Calculated properties

the study of adsorption in BEEF-vdW (on RPBE's structures) predicts that the (001) surface plane of orthorhombic Rb2Rh4SiAs3 (space group Amm2, #38) has a Bayesian error estimate for the CH3 adsorption energy (BEEF-vdW) of 0.17 eV.